compound, symmetry, system, functional, remark, result
Sb2Se2S, "Pnma, No. 62", (301) face, r2SCAN+rVV10, -, surface formation energy 0.25 J/m²
HgAsP, "Pna2_1, No. 33", -, r2SCANh, -, atomic volume 25.1 Å³/atom
Ca2(O2)F2, P-1, -, the Bethe-Salpeter equation for an X-ray absorption spectrum (on r2SCAN's bands), at one of O's 2 sites, BSE absorption cross-section at the first O K-edge peak 5.52 Mb
Ti3N, "P6_322, No. 182", spin-orbit: if heavy, linear response in r2SCAN, -, λ_e-ph 0.24
TiHfPb2O6, "R3, No. 146", -, r2SCAN, -, shear elastic modulus 34 GPa; Young's modulus of elasticity 92 GPa
V7Nb2Ta2Ge, "R-3m, No. 166", -, r2SCAN, -, mass per unit volume 8.99 g/cc; signed distance to the hull of all other phases (positive above) 32 meV atom⁻¹; cohesive energy per atom 5.63 eV/atom; density of states at the Fermi energy 1.05 per eV per atom
AlRb5O4, "P2_1/c, No. 14", -, HSE06, -, calculated direct gap E_g^dir 2.98 eV
ReSiB3As4, P3m1, -, r2SCAN, -, bulk modulus B 142 GPa
Be3Zn4Si3O13, "P-43n, No. 218", (110) face, r2SCAN, may be polar, surface formation energy 1.86 J/m²
Al3FeN4, "P6_3mc, No. 186", -, PBEsol, -, shear elastic modulus 92 GPa; Young's modulus of elasticity 240 GPa
Hf2TeSe, "P-6m2, No. 187", -, r2SCAN+rVV10, -, shear elastic modulus 74 GPa; Young's modulus of elasticity 185 GPa
SnHfO4, "Cmmm, No. 65", -, a fit to the RPA's screening (on r2SCAN's bands), -, range-separation parameter μ 1.45 Å⁻¹
GaO, "P4_2/m, No. 84", -, r2SCAN, -, calculated E_P at the smallest direct gap 7.35 eV
NbTa5Ti6N14, "P1, No. 1", -, r2SCAN, -, "ω_p,mid/ω_p,max (principal values) 0.70; solar absorptance α_s (flat surface) 37 %; visible light transmittance of a film 10 nm thick 43 %; −ε′/ε″ (633 nm) 1.02; 633 nm reflectivity 71 %; difference in reflectivity between polarization directions at a wavelength of 633 nm 2 points"
ScMg3O4, "Pm-3m, No. 221", -, r2SCAN, -, difference in reflectivity between polarization directions at a wavelength of 633 nm 0 points; ⟨ε_2^inter⟩ (λ = 800–2500 nm) 0.2; spectrally averaged (700–1350 nm) volume-normalised absorption of a small nanosphere in water 61.6 μm² per μm³; spectrally averaged (400–700 nm) volume-normalised absorption of a small nanosphere in water 5.2 μm² per μm³
MoO3, "C2, No. 5", -, r2SCAN+U, -, shear elastic modulus 38 GPa; Young's modulus of elasticity 81 GPa
HgCs2SiTe4, "C2/c, No. 15", (112) face, r2SCAN+rVV10, perhaps lowered by a distortion, surface formation energy 0.28 J/m²
Ga6GeAs4Se5, C2, -, r2SCAN+rVV10, -, signed distance to the hull of all other phases (positive above) 42 meV atom⁻¹
HfZrO, P21/c, (010) surface, r2SCAN, -, surface formation energy 1.92 J/m²
langbeinite-type Rb2Ni2S3O12, -, -, r2SCAN+U, -, bulk modulus B 69 GPa
WSnLi2N4, "Pmn2_1, No. 31", -, r2SCAN, -, calculated energy band gap 2.71 eV
InScO3, "R-3, No. 148", -, HSE06, -, calculated direct gap E_g^dir 5.13 eV; mass per unit volume 5.68 g/cc; signed distance to the hull of all other phases (positive above) 39 meV atom⁻¹
WAl6O12, "R-3, No. 148", temperature: 300, Boltzmann equation in r2SCAN, -, "avg. lattice thermal conductivity (LTC) at 300 K with the r2SCAN meta-GGA 6.6 W/(m K); smallest eigenvalue of the κ_L tensor at 300 K (r2SCAN-BTE) 6.17 W/(m K); ratio of largest to smallest principal lattice thermal conductivity at 300 K from the phonon Boltzmann equation at the r²SCAN level 1.19; mean relative phonon linewidth at 300 K (BTE, r2SCAN) 2.28 %; r2SCAN BTE coherent share of κ_lat at 300 K 15.74 %"
AuK2AsS4, "P2_1/m, No. 11", -, HSE06, -, valence-band N_v*K* at the HSE06 level 3.3; hole mass m_h along the lowest-mass direction with the HSE06 hybrid functional 0.41 mₑ; HSE06 minimum direct VB1–VB2 splitting near the VBM 0.23 eV; assured HSE06 complexity factor for holes 2.9; assured hole density-of-states effective mass (HSE06) 2.11 mₑ
OsSc3C4, "Immm, No. 71", -, r2SCAN+rVV10, -, net magnetization 0.00 μ_B/atom
AlIn3LiGeSb3, "P1, No. 1", -, r2SCAN, -, atomic volume 29.3 Å³/atom
ZnW3V2Ti2, "P4/mmm, No. 123", -, LDA, -, shear elastic modulus 58 GPa; Young's modulus of elasticity 158 GPa
SnSi10N14, "P2_1/m, No. 11", -, r2SCAN, -, atomic volume 11.9 Å³/atom
Nb2SiTe4, P21/c, temperature: 300, r2SCAN+rVV10, -, c-axis lattice thermal conductivity at 300 K from the Boltzmann transport equation with r2SCAN 2.98 W/(m K)
YZr2N3, P-3m1, (01-12) surface, r2SCAN, -, WF 1.81 eV
ZrAt2, "P6_3/mmc, No. 194", -, r2SCAN+D4, -, mass per unit volume 8.30 g/cc; signed distance to the hull of all other phases (positive above) 56 meV atom⁻¹
HfAl6Sr7O18, "R-3, No. 148", carriers: electrons, HSE06, -, "smallest HSE06 direct gap between the first and second conduction bands near the band edge 1.19 eV; minimum vertical separation between the two lowest conduction bands near the CBM (HSE06, up to 5 eV) 1.19 eV"